DFT results

Mg₃Al₂P₄ in C2/c, #15, at 6 GPa | DFT-PBEsol | volume 17.9 Å³ per atom
Hf₃Zr₃PtNi in R3, #146 | DFT (r2SCAN) | density 11.32 g/cm³ | mean distance to the nearest neighbour 2.748 Å | lattice constant a 7.614 Å | lattice constant c 9.315 Å | mean distance from the Ni site to its 12 nearest neighbours 3.004 Å
Cs₂RbKCd₄P₄ in C2/m, #12, +2% biaxial strain in the (010) plane | DFT (r2SCAN) | volume 31.9 Å³ per atom
Sr₂TeBr₂ in R3̄m, #166 | r2SCAN+rVV10 | energy of formation -2.35 eV per atom
PtTl₂F₆ in P3̄m1, #164 | BEEF-vdW (remark: without LO-TO splitting) | top optical phonon 525 cm⁻¹
Li₂MnCl₄ in I4̄2m, #121, spins up-up-down | DFT (r2SCAN) | net moment 0.24 μB per atom
La₂CuN₃ in Immm, #71, +1.2% biaxial strain in the (100) plane | DFT-PBEsol | volume 14.8 Å³ per atom
Zr₃VN in C2/m, #12 | mBEEF | density of states within about 0.2 eV of the Fermi level 0.782 states/eV per atom
Mg₂Nb₂O₇ in C2/m, #12 | TPSS | onset of strong absorption (10 per μm) 4.080 eV | reflectance at 589 nm 12.83 % | refractive index at 589 nm 2.116 | extinction coefficient at 589 nm 0.000 | refractive index at 193 nm 2.348 | extinction coefficient at 193 nm 0.666
AlSeCl in Pmmn | r2SCAN+D3(BJ) | calculated smallest direct gap 1.866 eV
Na₂BePbP₂ in P3m1, #156, -1% biaxial strain in the (0001) plane | DFT (r2SCAN) | energy relative to the unstrained cell 2.010 meV/atom | mean in-plane stress, positive in tension -1.415 GPa
TlSbSeTe in R3m, #160 | hybrid DFT (HSE06) | energy of formation -0.30 eV per atom